HSE06 hybrid DFT predicts that TiNb3O6 (space group P6322) has a computed min. direct gap of 1.40 eV.
HSE06 hybrid DFT predicts that Nd2YIn3O9 (space group P63cm) (remark: 4f levels left out) has a computed min. direct gap of 3.85 eV.
HSE06 hybrid DFT predicts that defect chalcopyrite cobalt thiogallate has a computed min. direct gap of 3.34 eV, a density of 3.66 g/cc and an energy above the convex hull of competing phases of -28 meV per atom.
HSE06 hybrid DFT predicts that trisodium phosphate (space group Pmn21) has a computed min. direct gap of 5.80 eV.